Computed values

PBE gives ZnAl6SiN8 (Pm) (-1.5% biaxial strain in the (010) plane) a lowest optical-branch frequency at the BZ center (negative for an imaginary mode) of 166.8 1/cm and a direction-averaged optical dielectric constant of 4.709.